Calculated properties

formula & space group & theory & plasma frequency [eV] & rms Fermi velocity [×10⁵ m/s] & resistivity times mean free path [×10⁻¹⁶ Ω m²] & lowest plasma frequency [eV] & highest plasma frequency [eV] & resistivity times mean free path along best axis [×10⁻¹⁶ Ω m²] \\
\hline
TiNi$_{12}$Zn$_{3}$ & P4/mmm & DFT (r2SCAN) & 3.54 & 2.86 & 13.6 & 2.45 & 3.97 & 10.7 \\